Simulation summary

| Formula | Space group | System | Method | Remark | Result |
|---|---|---|---|---|---|
| intermetallic LaCu₂ | #191 | ε_biax = -0.5% in the (112̄0) plane | PBEsol | - | strain normal to the (11-20) plane 0.523 % |
| Br1 C2 Y3 | #164 | ε_biax = -1.5% in the (0001) plane | PET-OMat-S (machine-learned potential) | without LO-TO splitting | highest zone-center phonon frequency 528 cm-1 |